## orthorhombic ordered TaAs0.5P0.5 in Imm2, Zr_Ta defect (next to 2 As and 4 P), 1/18 substitution
r²SCAN results
mean density of states in a window of roughly ±0.4 eV centred on EF: 0.194 states/eV per atom

## orthorhombic Mg6CuSb in Amm2, Cd_Mg defect (next to 2 Cu and 10 Mg), 16.7% Cd doping
PBEsol results
mean density of states in a window of roughly ±0.4 eV centred on EF: 0.335 states/eV per atom

## AlB2-type TiB2 in P6/mmm
rSCAN results
mean density of states in a window of roughly ±0.4 eV centred on EF: 0.124 states/eV per atom

## trigonal SnSi2Ge3 in P3m1, P_Ge defect (next to 3 Si and 1 Sn), 16.7% P doping
PBE results
remark: doubtful: the average over energy may be far from the value at the Fermi level itself, and can even change the other way
mean density of states in a window of roughly ±0.4 eV centred on EF: 0.171 states/eV per atom

## hexagonal W2MoN3 in P-6m2, Se_N defect (next to 6 W), +2% biaxial strain in the (0001) plane, 1/12 doping
PBEsol results
mean density of states in a window of roughly ±0.4 eV centred on EF: 0.509 states/eV per atom

## monoclinic TiPtSe2Te2 in Pm
rev-vdW-DF2 results
mean density of states in a window of roughly ±0.4 eV centred on EF: 0.346 states/eV per atom

## hexagonal NbW2MoS8 in P-6m2
LDA results
remark: doubtful
mean density of states in a window of roughly ±0.4 eV centred on EF: 0.187 states/eV per atom

## rhombohedral InAlNSb in R3m
r²SCAN results
mean density of states in a window of roughly ±0.4 eV centred on EF: 0.202 states/eV per atom

## Cu3Sn2Bi in P-3m1, As substituting for Sn (site 1 of 2), 8.33% As
PBE results
mean density of states in a window of roughly ±0.4 eV centred on EF: 0.413 states/eV per atom

## fcc Ir in Fm-3m, Fe substituting for Ir, 1 in 27
WC results
mean density of states in a window of roughly ±0.4 eV centred on EF: 0.949 states/eV per atom
spin polarisation near the Fermi level: 4.41 %
net magnetic moment of the simulation cell (spin only): 1.643 μB
largest on-site spin moment: 2.327 μB

## hexagonal HfTaN2 in P-6m2, V_Hf^{0} defect, 36-atom simulation cell
PBE results
mean density of states in a window of roughly ±0.4 eV centred on EF: 0.289 states/eV per atom

## trigonal TiMoN2 in P3m1
PBEsol results
mean density of states in a window of roughly ±0.4 eV centred on EF: 0.489 states/eV per atom